First-principles data

Calculations on SiH₃SiH₂ at the Si-terminated (111) surface of CoSi₂ precovered by 0.7 iPr-dad per nm² (1.49 nm² cell, iPr-dad: 1,4-diisopropyl-1,4-diazabutadiene) with rev-vdW-DF2 yield a shortest bond from adsorbate Si to surface Co of 2.36 Å, a shortest bond from adsorbate Si to surface Si of 2.84 Å, a longest Si-H bond length within the adsorbate of 1.52 Å and a Si-Si bond length within the adsorbate of 2.38 Å.

Calculations on the etch step *Ga + *AsH2 + HBr(g) → *Ga-Br + AsH3(g) (HBr turning AsH2 into AsH3, with its Br going to Ga; once the site has reacted with 2 HBr) on unpassivated In₀.₅Ga₀.₅As(110) surface (cell area 1.46 nm²) with r2SCAN+rVV10 (remark: the alloy is an ordered stand-in) yield a zero-point correction to the activation barrier (from the start of the path) of -0.04 eV, a zero-point correction to the transition-state energy (relative to the separated reactants) of -0.04 eV and a zero-point correction to the reaction energy (from the separated reactants to the separated products) of 0.01 eV.

With r2SCAN, we obtain for Nb at the Σ11 (113)[1-10] symmetric tilt grain boundary in fcc Rh (most stable site, one solute atom per 0.84 nm²) a shortest Nb-Rh distance from the solute of 2.49 Å, a Bader charge of the Nb solute of 1.51 e and a Voronoi volume of the Nb solute of 14.2 Å³.

With HSE06 ΔSCF on r2SCAN+rVV10 geometries, we obtain for a C atom (bonded to O and Mo, and to N of the surface) of intact adsorbed Mo(CO)6 on clean GaN(101̄0) slab (at a coverage of 1.01/nm²) (remark: not checked against measurements; less sure, as electrons probably drifted into a level that the hole pulls down) a core-level C 1s binding-energy shift (relative to C bonded to O and Mo in gaseous hexacarbonylmolybdenum) of -1.75 eV.

Calculations on a defect pair of a substitutional C dopant and an interstitial F atom in Si (silicon) (net spin moment: 0 μB for charge +1, 1 μB for charge 0) with HISS (remark: one charge is never the lowest (negative U); this method missed its lab check) yield a transition level above valence band (+1/0) of 1.29 eV and a transition level below conduction band (+1/0) of 0.13 eV.

Calculations on Ag hopping between interstitial positions in Ni₃Si (trinickel silicide) (Pm3̄m, No. 221) with RPBE on r2SCAN geometries (remark: not checked against measurements) yield a migration barrier (in all three dimensions) of 1.46 eV and a solution energy at the highest saddle (against bulk Ag) of 6.03 eV.

Calculations on a Zn atom (bonded to 4 O; 3.25 Å from the defect) at an O vacancy with one H 2.1 Å away (charge +1; as H on metal; the missing O was bonded to 3 Ga; the metals nearest to the vacant site are Ga at 1.9 Å, Ga at 2.2 Å, Ga at 2.4 Å, Zn at 2.6 Å and Zn at 2.7 Å) in amorphous Ga-Zn oxide (Ga:Zn = 1:2) with r2SCAN (remark: such values missed their lab check; a learned potential made the glass) yield a quadrupole coupling C_Q of ⁶⁷Zn of 18.3 MHz and a field-gradient asymmetry η of 0.30.

With r2SCAN ΔSCF on r2SCAN+rVV10 geometries, we obtain for a surface Ru atom (bonded to 3 H and 9 Ru, and to N of the adsorbate; 0.2 Å above the adsorbate-free surface's top heavy atom) beside intact adsorbed (3-aminopropyl)triethoxysilane on Ru(0001) with 1 ML of H in fcc sites (at a coverage of 0.63/nm²) (remark: its lab check passed, but had no case like this; at best metastable, as a reacted form is lower) a core-level Ru 3d5/2 binding energy (from the Fermi level, calibrated to one measured line) of 279.99 eV, a core-level Ru 3d5/2 binding-energy shift (relative to the substrate's own line) of 0.00 eV, an initial-state part of the Ru 3d5/2 shift (relative to the substrate's own line) of 0.06 eV and a final-state (screening) part of the Ru 3d5/2 shift (relative to the substrate's own line) of -0.06 eV.

Calculations on an O atom (bonded to 1 In and 2 Ga; 3.48 Å from the defect) (the higher in shift of 2 such) at an O vacancy (charge 0; the missing O was bonded to 3 Ga; nearest metals Ga at 1.6 Å, Ga at 2.0 Å, Ga at 2.1 Å, In at 3.3 Å and Ga at 3.4 Å) in amorphous In-Ga-O with In:Ga = 1:2 with r2SCAN (remark: not checked against measurements; a learned potential made the glass; includes a lasting rearrangement of the glass; with the core hole its sign may differ) yield an initial-state O 1s binding-energy shift (relative to its element's mean in the defect-free film) of 0.03 eV and an initial-state O 1s binding-energy shift (relative to the same atom without the defect) of 0.23 eV.

Calculations on N on O's site next to a vacancy of O in α-Al2O3 (R-3c) (net spin 0 μB at charge +3 and 1 μB at charge +2, in a metastable form at charge +3) with HISS (remark: a lower electronic state was found; the carrier changes its orbital on the way; one vibration describes it poorly; such barriers missed their lab check, and real ones can be far lower) yield a Marcus capture barrier (electron capture at charge +3) of 1.36 eV, a classical capture barrier from the configuration-coordinate curves (hole capture at charge +2) of 0.38 eV and a Marcus capture barrier (hole capture at charge +2) of 0.37 eV.

Calculations on a Ti-for-Zn substitution in cubic zinc sulfide with HSE06 (remark: this method missed its lab check on levels) yield a zero phonon line (hole capture at charge 0) of 1.88 eV, a relaxation energy (hole capture at charge 0) of 0.36 eV, a mean phonon energy (hole capture at charge 0) of 37 meV, a lower bound on the Huang Rhys factor (hole capture at charge 0) of 9.7, a classical barrier to nonradiative capture (hole capture at charge 0) of 1.62 eV and an emission peak if radiative (hole capture at charge 0) of 1.52 eV.

Calculations on a single oxygen vacancy with an added SH unit near the amorphous SiO₂/amorphous InGaZnO₄ heterointerface (0.8 Å from interface 1 on the amorphous InGaZnO₄ side) with r2SCAN (remark: one site in one model; a metastable level in HSE06; the glass itself may hold the carrier; the passivant doesn't stay bonded at the defect; includes a wider rearrangement of the stack; an unsure charge correction; the same calculation in HSE06 missed its lab check) yield a transition level above valence band of amorphous InGaZnO4 (+4/+3) of 0.39 eV and a transition level above valence band of amorphous InGaZnO4 (+3/+2) of 1.19 eV.